Crystal; Symmetry; Method; Result
ScCrPd₁₄; P4/mmm, no. 123; r2SCAN; "number of electrons in occupied 3d states per Sc atom 1.7; occupied Sc 3d band center relative to the Fermi level -2.76 eV; number of electrons in occupied 3d states per Cr atom 4.8; occupied Cr 3d band center relative to the Fermi level -1.78 eV; number of electrons in occupied 4d states per Pd atom 9.3; occupied Pd 4d band center relative to the Fermi level -2.59 eV"
Sr₂Pt₆AlP; R3̄m, no. 166; r2SCAN; "bare plasma frequency ωpl 2.75 eV; Fermi velocity vF (rms) 4.03 ×10⁵ m/s; bulk resistivity × electron mean free path 30.9 ×10⁻¹⁶ Ω m²; lowest Drude plasma frequency 1.53 eV; maximum Drude plasma frequency 3.20 eV; ρλ product along the best axis 23.1 ×10⁻¹⁶ Ω m²"
La₂RhS; Cmcm, no. 63; r2SCAN+rVV10; ΔEf -1.6 eV/atom
C₈H₄B₂S₆; P2₁/c, no. 14; r2SCAN+rVV10; "mean net atomic charge of C from Bader analysis -0.20 e; mean net atomic charge of H from Bader analysis 0.13 e; mean net atomic charge of B from Bader analysis 1.16 e; mean net atomic charge of S from Bader analysis -0.21 e"
DyMn6Ge6; P6/mmm; r2SCAN; "unscreened Drude plasma frequency ħω_p 2.06 eV; smallest principal value of unscreened ħω_p 1.35 eV; lowest-energy plasmon 19.04 eV; solar absorptance at zero transmittance 47 %; visible light transmission (VLT) through a 10 nm film 24 %; hyperbolic window width 0.00 eV"
Sr₂SnS₄; Cmmm, no. 65; r2SCAN+rVV10; "Pugh ratio (K/G) 1.71; longitudinal speed of sound 4.75 km/s; transverse wave speed cT 2.72 km/s; average speed of sound 3.02 km/s; ΘD 294 K; glass limit of κ_lat 0.61 W m⁻¹ K⁻¹"
Rb₂Zr(AsO₄)₂; P3̄, no. 147; r2SCAN shifted to the HSE06 gap; "static index of refraction (electronic only) 1.64; ε∞ 2.70; index of refraction n for 589 nm light 1.66; static electronic birefringence 0.000; birefringence at 589 nm 0.000; Vd 47"
Ca₂SiS₄; P2₁, no. 4; r2SCAN; "shear modulus 25.1 GPa; tensile modulus 63.2 GPa; Poisson ratio (ν) 0.26; theoretical density 2.50 g/cm3; bulk modulus B 43.0 GPa; universal elastic anisotropy (AU) 0.18"